| Compound | Space group | System | Theory | Remark | Result |
|---|---|---|---|---|---|
| strontium indium selenide (SrIn2Se4) | #70 | Li_{Sr}, Wyckoff position 16f (0.12, 0.37, 0.12) | r2SCAN+rVV10 with HSE06 band edges | further charges may be stable | spectral width of the emission at room temperature (e⁻ capture, initial q = 0) 0.34 eV |
| rocksalt barium monoxide | - | Cl_{O} | r2SCAN with HSE06 band edges | - | (1+/0) defect level above the top of the valence band 3.32 eV; (1+/0) defect level below the bottom of the conduction band 0.00 eV |
| α-quartz silicon dioxide | - | N_{O} | HSE06 | - | (1+/0) defect level above the top of the valence band 1.32 eV; (1+/0) defect level below the bottom of the conduction band 6.47 eV; (0/1-) defect level above the top of the valence band 3.74 eV; (0/1-) defect level below the bottom of the conduction band 4.04 eV |
| barium borophosphate | #154 | (10-10)-oriented surface, half a layer of O termination above half a layer of O and BaP | r²SCAN | - | Δz of surface O (positive away from the slab center) -0.14 Å |